Calculated properties

- H₂MnOCl₂ in Pnma, orthorhombic: PBEsol+U total magnetic moment per atom 0.83 μB/atom
- γ′-Ni₃Al in Pm3̄m, cubic, Pb replacing Ni, 1 in 24: DFT-LDA electronic DOS in a window of about ±0.4 eV centered on the Fermi energy 0.949 states/eV per atom, total magnetization of the cell 0.008 μB, maximum spin magnetic moment on a single atom 0.001 μB
- Ca6Sn2O in P-3m1, neutral Sn-on-Ca antisite, 27-atom cell: DFT (r2SCAN) average outward displacement of the defect's nearest neighbors 0.209 Å, largest displacement of a host atom 0.420 Å
- ε-FeSi in P213, Ru substituting for Si, 1 in 16: r²SCAN+rVV10 (remark: doubtful: the cells may be in different spin or electronic states, so their differences needn't come from the stated change) substitution energy 1.96 eV
- Ti₃AsSe₃ (0001) surface in P6₃/m, hexagonal, 8.8 Å film: rMS-RPBEl electronic DOS in a window of about ±0.2 eV centered on the Fermi energy 1.031 states/eV per atom
- YbAl₂Ge₂, (0001)-cut slab, about 14 Å thick, with Ga for the outermost Al: DFT (PBEsol) electron work function 4.43 eV
- Sc₃PdAg₃O₈ in C2/m, monoclinic, neutral Sc vacancy (site 2 of 2), 30-atom cell, from the pure elements: DFT (r2SCAN) E_f 12.78 eV
- Rb2LiCrI6, (10-10) film, about 14 Å thick (on the ordered crystal's own axes), with Br for the outermost I: hybrid DFT (HSE06) maximum spin magnetic moment on a single atom 3.120 μB
- Sr₃Zn₈Ga₃ in P1̄, triclinic, neutral Zn vacancy (6-fold site), 28-atom cell, from the pure elements: SevenNet-0 (machine-learned potential) E_f 0.57 eV
- ScBiTe3, neutral Sc vacancy in a sheet, 35-atom cell: hybrid DFT (HSE06) (remark: doubtful) E_vac − E_CBM 5.66 eV
- Sn₃GeSi₂ in I4̄m2, tetragonal, neutral Sn antisite on the Ge site, 30-atom cell: DFT (r2SCAN) average outward displacement of the defect's nearest neighbors 0.128 Å, largest displacement of a host atom 0.128 Å
- L12 TiAl₃ (111) surface, 9.1 Å film: r²SCAN+rVV10 calculated bandgap 0.00 eV [measured: bulk TiAl3 (phase not stated): band gap = 0 eV (metallic, no gap)]
- Y4Zr3O12 in P-1, Ta substituting for Zr (site 2 of 2), 1 in 6: hybrid DFT (HSE06) calculated widest gap in the density of states around E_F 4.331 eV, calculated energy of the lowest unoccupied state relative to the highest occupied state 1.439 eV, total magnetization of the cell 1 μB, maximum spin magnetic moment on a single atom 0.414 μB
- Cs₄Rb₄ZnHgBi₄ in C2/m, monoclinic: DFT-LDA (remark: doubtful: it includes the strain energy of another functional's geometry) ΔE_mix vs. R3̄m Cs₂Rb₂HgBi₂ and R3̄m Cs₂Rb₂ZnBi₂ 0.653 meV atom⁻¹
- AlB2-type NbB₂, Ga replacing Nb, 12.5% Ga: PBEsol+SOC electronic DOS in a window of about ±0.4 eV centered on the Fermi energy 0.380 states/eV per atom
- Mo₂S₃Te in C2/m, monoclinic, free-standing 2D crystal, 1 layer: DFT-LDA calculated bandgap 1.45 eV